Compound; Method; Remark; Ideal work of separation (W_sep) [J/m^2]; Adhesion work (no more than twice the surface energy of the metal) [J/m^2]; Equilibrium contact angle [°]
Bi(0001) on SrO-ended SrTiO3(001) (cubic perovskite structure); r2SCAN+rVV10; this method failed a lab check: a work of adhesion's change between two substrates; 0.330; 0.331; 86.3